{"compound": "amorphous InGaZnO4", "system": "O atom (bonded to 1 Ga and 2 Zn; 3.74 Å from the defect) at an O vacancy (charge 0; the missing O was bonded to 1 Ga and 2 Zn; nearest metals Zn at 1.8 Å, Zn at 2.4 Å, Ga at 3.5 Å, Zn at 3.6 Å and Zn at 3.6 Å)", "method": "DFT-r2SCAN", "remark": "not checked against measurements; a learned potential made the glass; it may ionize in a larger cell; includes a lasting rearrangement of the glass; with the core hole its sign may differ", "ΔE_B(O 1s, initial state) with respect to the pristine-film O average [eV]": -0.63, "defect-induced initial-state shift in the O 1s binding energy of the same atom [eV]": -0.25}
{"compound": "a-TiO₂ with a surface OH coverage of 4.1 per nm²", "system": "H2 adsorbed on a full inhibitor layer of acetic acid (bound by AcOH + OH* → C2H3O2* + H2O; 4.1 per nm²), A = 1.46 nm² per cell", "method": "transition-state theory on optB88-vdW//r2SCAN+rVV10", "remark": "r2SCAN+rVV10 missed its lab check on layers' densities and losses; one patch of a glass that a learned potential made", "log10 k_des (k_des in s⁻¹) for desorption of the intact molecule at 150 °C": 12.7, "log10 k_des (k_des in s⁻¹) for desorption of the intact molecule at 250 °C": 12.8, "log10 k_des (k_des in s⁻¹) for desorption of the intact molecule at 350 °C": 12.8, "log10 k_des (k_des in s⁻¹) for desorption of the intact molecule at 450 °C": 12.8}